Computed values

Lu_Y in hexagonal YRu3AlSi (P-6m2) (on 1 of 6 sublattice sites) was studied in GGA-PBE (remark: doubtful: it includes the strain energy of another functional's geometry), where its energy of substitution equals 0.15 eV.